formula  case  functional  remark  change in n-type Schottky barrier height (doped − undoped) [eV]
substitutional As at the Al(001)/Si(001) interface, on the Si site  0.42×10¹⁴ cm⁻²  DFT-r2SCAN  an idealized interface; this method failed its lab check  -0.02
interfacial bismuth impurity on silicon lattice sites, epitaxial CoSi2(111) on Si(111), type A  1.95×10¹⁴ cm⁻²  DFT-HSE06  an idealized interface; the same calculation in r2SCAN failed its lab check  -0.13
Si(110)/CoSi2(110) heterointerface with Al atoms occupying Si sites  0.8×10¹⁴ cm⁻²  DFT-r2SCAN  an idealized interface; this method failed its lab check  0.01
Si(001)/NiSi2(001) heterointerface with Ga atoms occupying Si sites  0.84×10¹⁴ cm⁻²  DFT-r2SCAN  an idealized interface; this method failed its lab check  0.01
H interstitial at the NiGe/Ge interface with NiGe(212) ∥ Ge(001)  1.55×10¹⁴ cm⁻²  DFT-r2SCAN  the Fermi level reaches a band edge; an idealized interface; this method failed its lab check  -0.07
substitutional As on the Si site at the WSi2(110)/Si(111) interface  0.49×10¹⁴ cm⁻²  DFT-r2SCAN  an idealized interface; this method failed its lab check  -0.12
Si(001)/CoSi(001) heterointerface with As atoms occupying Si sites  1.35×10¹⁴ cm⁻²  DFT-HSE06  a nearly equal site gives another shift; an idealized interface; the same calculation in r2SCAN failed its lab check  -0.23
substitutional B on the Si site at the IrSi(001)/Si(111) interface  1.3×10¹⁴ cm⁻²  DFT-HSE06  another sort of site lies lower; the Fermi level reaches a band edge; an idealized interface; the same calculation in r2SCAN failed its lab check  0.27
substitutional Se on the As site at the TiN(001)/In0.5Ga0.5As(001) interface  1.44×10¹⁴ cm⁻²  DFT-HSE06  the Fermi level reaches a band edge; a coarse k-mesh; an idealized interface; the same calculation in r2SCAN failed its lab check on Si and Ge  0.23
substitutional As on the Ge site at the TiGe2(010)/Ge(001) interface  1.24×10¹⁴ cm⁻²  DFT-r2SCAN  the Fermi level reaches a band edge; an idealized interface; this method failed its lab check  0.00
Si(110)/CoSi2(110) heterointerface with Sb atoms occupying Si sites  1.59×10¹⁴ cm⁻²  DFT-r2SCAN  an idealized interface; this method failed its lab check  -0.12
As_Si substitutional impurity at the CoSi2(001)∥Si(001) interface, half-monolayer Co structure  0.84×10¹⁴ cm⁻²  DFT-r2SCAN  a nearly equal site gives another shift; an idealized interface; this method failed its lab check  -0.12